When a neutral Cu interstitial in MoVS3Se in Pmm2 (24-atom cell, from the pure elements) is calculated with MACE-MPA-0 (machine-learned potential) (remark: doubtful: it includes the strain energy of another functional's geometry), the E$_{form}$ is 0.49 eV.
We ran DFT (PBEsol) on a neutral Co-on-Ir antisite defect in Al$_{5}$Co$_{2}$IrNi$_{2}$ in P4mm (40-atom cell, from the pure elements) and found that its E$_{form}$ is 0.65 eV.
When a neutral vacancy on the Ta sublattice in As$_{2}$Ni$_{7}$Ta in I4/mmm (50-atom cell, from the pure elements) is calculated with MACE-MPA-0 (machine-learned potential), the E$_{form}$ is 2.66 eV.
When a neutral Si vacancy in Ba5InSi2 in I4/mcm (32-atom cell, from the pure elements) is calculated with r2SCAN+rVV10, the E$_{form}$ is 1.56 eV.